Computed values

hafnium mononitride in Fm3̄m, No. 225, neutral vacancy on the hafnium sublattice by DFT-r2SCAN (remark: not checked against measurements) => E_form vs. elemental bulk Hf 1.31 eV
SiCl* on Si-terminated TaSi₂(101̄2) by r2SCAN+rVV10//rev-vdW-DF2 (remark: the same calculation in rev-vdW-DF2 missed its lab check) => formation energy E_f with respect to gaseous SiH₄, HCl and H₂ -1.60 eV
molecular O₂ at an interstitial site in a-InGaZnO₄ with a reduced density of 5.24 g/cm³, at a site beside a void where it rests at charge 0 as a triplet O2 molecule, with O bonded to no metal, and O bonded to no metal, Fermi level at the conduction band minimum, against O2 gas by HISS (remark: a learned potential made the glass; not checked against measurements, and a related check on crystals missed; without dispersion; one site in one model; includes a lasting rearrangement of the glass) => formation energy at charge -1 -0.86 eV, formation energy at charge -2 -1.32 eV
Ru(cyclo[CCH₂CH₂CHCHCH₂CH₂CH]) adsorbed on Ru(0001) by rev-vdW-DF2 (remark: this method missed its lab check) => formation energy referenced to solid Ru and gas-phase CH₄ and H₂ 7.43 eV